According to optB88-vdW//rev-vdW-DF2, the reaction cyclo[C(CH(CH2)(CH3))CHCHC(CH3)CHCH]* + O* → cyclo[C(C(CH2)(CH3))CHCHC(CH3)CHCH]* + OH* on Ru(10-15) (remark: the same calculation in rev-vdW-DF2 missed its lab check; a lower path, on which other bonds change too, may exist) has a reaction barrier referenced to the separately adsorbed reactants of 1.78 eV.
At the RPBE//rev-vdW-DF2 level, the reaction Ir(hfac)(CO)2* + H* → Ir(CO)2* + Hhfac* on Ir(211) precovered with 5.5 H per nm² (1.82 nm² cell, Hhfac: hexafluoroacetylacetone (enol), hfac: hexafluoroacetylacetonate) shows a reaction barrier referenced to the separately adsorbed reactants of 0.77 eV.